DFT results

Crystal	Symmetry	Functional	ε$_1$ at 633 nm	ε$_2$ at 633 nm
Ba$_{12}$Ga$_3$O$_4$	Im$\bar{3}$	r2SCAN+rVV10	0.31	8.8
HfPd$_5$As	P4/mmm	DFT (r2SCAN)	5.7	28
ZnIn$_2$Ga$_3$	Cm	DFT (r2SCAN)	-44	31
PuTc$_2$Ge$_2$C	P4/mmm	DFT (r2SCAN)	5.7	21